Computed values

A surface Al atom (bonded to 3 O, and to Cl of the adsorbate; 0.2 Å above the adsorbate-free surface's top heavy atom; one of 2 alike) beside intact adsorbed SiH2Cl2 on clean α-Al2O3(0001) (coverage 0.73 per nm²) was studied in r2SCAN ΔSCF on r2SCAN+rVV10 geometries (remark: its lab check passed, but had no case like this; its calibration, in a metal, may not carry over; at best metastable, as a reacted form is lower), where its Al 2p3/2 binding energy (referenced to the vacuum level of the adsorbate-free surface, calibrated to one measured line) equals 78.91 eV.